Simulation summary

| Formula | Symmetry | System | Method | Remark | Result | experiment |
|---|---|---|---|---|---|---|
| cubic BAs | - | (110) facet, 16.9 Å thick film | PBE | - | surface energy 1.46 J/m2 | - |
| Th$_2$Ga | No. 140 | - | r²SCAN+D4 | - | density of states within about 0.4 eV of the Fermi level 0.969 states/eV per atom | - |
| MoSSe | No. 187 | Cl substitutional on Se, on 1 of 8 sublattice sites | rVV10 | doubtful | net spin moment of the cell 0.228 μB; largest spin moment on one atom 0.050 μB | - |
| Li4TiO4 | Cmcm | neutral O vacancy (site 2 of 2), 36-atom cell | PBE | - | mean outward shift of the defect site's first shell of neighbours 0.096 Å; largest shift of a host atom 0.171 Å | - |
| Rb$_3$Cr$_2$Cl$_9$ | No. 194 | neutral Cl vacancy (5-fold site), 28-atom supercell | PBEsol | - | mean outward shift of the defect site's first shell of neighbours 0.084 Å; largest shift of a host atom 0.297 Å | - |
| ordered WS$_{0.5}$Se$_{1.5}$ | No. 26 | ultrathin sheet, 2 ML | PBE+D3(BJ) | doubtful | mean electron mass 0.74 m_e | - |
| Ni$_3$In$_2$Bi$_2$ | No. 12 | (001) facet, 10.2 Å thick film | MACE-MPA-0 (machine-learned potential) | - | surface energy 0.55 J/m2 | - |
| spinel Ge$_3$N$_4$ | - | C substitutional on N, 3.12% C-doped | PBEsol | - | lattice constant a 8.245 Å; mean distance from the doped site to its 4 nearest neighbours 1.981 Å; change in volume per atom 0.508 % | - |
| Zn$_4$SO$_3$ | No. 215 | neutral O vacancy, pure-element reservoirs, 32-atom supercell | SevenNet-0 (machine-learned potential) | - | defect formation energy 3.81 eV | - |
| ordered Mg$_{0.5}$Zn$_{0.5}$O | No. 166 | (11$\bar{2}$0) facet, 8.9 Å thick film | LDA | - | calculated band gap 1.19 eV | Mg0.5Zn0.5O (alloy): band gap 4.5 eV (film) |
| SnGe$_2$Si$_9$ | No. 157 | - | HSEsol | doubtful: it includes the strain energy of another functional's geometry | energy of mixing from SnSi3 and GeSi3 in the P3m1 structure -2.476 meV/atom | - |
| thortveitite-type Mg$_2$As$_2$O$_7$ | - | (110) facet, 10.4 Å thick film | r2SCAN | - | ionization energy 8.04 eV | - |
| Ta$_2$NbGe$_6$ | - | (001)-oriented film, thickness ≈ 14 Å, indexed as {0001} in the underlying hexagonal cell, Ti substituted for the outermost Ta | PBE | - | mean distance to the nearest neighbour 2.634 Å; height between the outermost atoms 11.63 Å; distance from a replaced site to the nearest atom of the rest of the film 2.583 Å | - |
| Cs$_3$Y$_3$N$_2$ | No. 189 | neutral Cs vacancy, pure-element reservoirs, 24-atom supercell | LDA | doubtful: it includes the strain energy of another functional's geometry | defect formation energy 0.11 eV | - |
| PdSe | No. 194 | (10$\bar{1}$0) facet, 13.3 Å thick film | LDA | - | work function 5.46 eV | - |
| CsCl-type CsBr | No. 221 | (110) facet, 12.0 Å thick film | SCAN | doubtful: it includes the strain energy of another functional's geometry | surface energy 0.17 J/m2 | - |